Calculated properties

BeZnS2 (Pmc2_1, no. 26) was studied in DFT (PBEsol), where its energy of formation equals -0.95 eV/atom. Within r2SCAN meta-GGA, MgBeSbH (P3m1, no. 156) is found to have an energy of formation of -0.09 eV/atom. Ti2Cu3Ga (R-3m, no. 166) (at the lattice parameters of Sc2Cu3Ga) was studied in HSE06 hybrid DFT, where its density of states within about 0.2 eV of the Fermi level equals 0.448 states/eV per atom, its spin polarisation near the Fermi level equals -7.88 % and its largest spin moment on one atom equals 1.412 μB. BeNaAgSiSe4 (I-4, no. 82) (uniaxially strained by -2.4% along [110], zero transverse strain) was studied in MACE-MPA-0+D3(BJ) (machine-learned potential) (remark: doubtful: it relaxed to a cell whose proportions differ from the given one's by over 8%), where its energy relative to the unstrained cell equals 2.329 meV/atom and its uniaxial stress, positive in tension equals -1.470 GPa.